tetragonal PdAu2 (space group I4/mmm, no. 139) / DFT-PBEsol / cell volume per atom: 16.3 Å^3/atom
antiperovskite Sr3SnO (space group Pm-3m), -1.6% uniaxial strain along [001] / optPBE-vdW / cell volume per atom: 27.4 Å^3/atom